r2SCAN+rVV10 predicts that Mg₅Se₃S₂ [C2/m] has a calculated band gap E_g of 2.68 eV.
DFT-r2SCAN predicts that AlSc₃N₄ [R3̄m] has a shear modulus of 159 GPa and a Young's modulus E of 386 GPa.
DFT-r2SCAN predicts that Al₂AuCr [P4/mmm] has a theoretical density of 8.24 g/cm³, an energy above the convex hull of competing phases of 140 meV/atom, an atomisation energy per atom of 3.75 eV per atom and a D(E_F) of 0.24 per eV per atom.
DFT-r2SCAN predicts that Co3RhSi2 [P-62m] has a cell volume per atom of 11.6 Å³ per atom.